CaZnIn2N2 in Imma; AM05 (remark: doubtful: it includes the strain energy of another functional's geometry); formation energy referenced to the P4/nmm phases of CaInN and ZnInN 93.78 meV/atom